Computed values

Sn₃Nb₂ (Cmce, orthorhombic), (001) surface, 14.2 Å thick film | r2SCAN | work function 4.31 eV
Co₂NbTa (P2₁/m, monoclinic) | PBEsol | calculated VBM–CBM gap 0.00 eV
Al₂Ag₂Ba (I4/mmm, tetragonal), (100) surface, 4.4 Å thick film | LDA | work function 2.65 eV
Mn₄NbZr (F4̄3m, cubic), lead-on-niobium substitution, 1/4 substitution | PBEsol | mean density of states in a window of roughly ±0.4 eV centred on E_F 1.318 states/eV per atom | spin polarization near the Fermi level 19.06 % | highest spin moment of any atom 0.852 μ_B
Pd₃PtP (C2/m, monoclinic), (110) surface, 10.6 Å thick film | HSE06 | work function 4.65 eV
AlCoLa (P2₁/c, monoclinic), (100) surface, 9.4 Å thick film | SevenNet-l3i5 (machine-learned potential) | γ_surf 0.76 J/m^2
RbK5AsBi (P-6m2) | optB88-vdW (remark: doubtful: it includes the strain energy of another functional's geometry) | E_form -0.41 eV per atom
CoPbO6At (P312), (11-20) surface, 7.8 Å film | HSE06 | calculated VBM–CBM gap 0.93 eV
SrYAgSSe2 (Cmcm) | r2SCAN | directional harmonic mean hole mass ⟨1/m_h*⟩⁻¹ 0.469 m_e | Hill-averaged shear modulus G_H 28.31 GPa | Hill Young's modulus E_H 72.22 GPa | Poisson's ratio (Hill) 0.276 | longitudinal acoustic velocity (polycrystalline average) 4.142 km s⁻¹ | S-wave velocity of the polycrystalline material 2.304 km s⁻¹
Bi₂PtSr₆ (P6̄2m, hexagonal) | vdW-DF2 | mean density of states in a window of roughly ±0.4 eV centred on E_F 0.597 states/eV per atom
Rh₆Zr₅Sc (Cmmm, orthorhombic), (010) surface, 20.7 Å thick film | HSE06 | work function 3.95 eV
Zr4MoC4 (I4/m) | PBEsol+DMFT (remark: doubtful: differences from other cells or methods may come from unequal k-meshes, smearings or other settings) | quasiparticle mass enhancement 1.060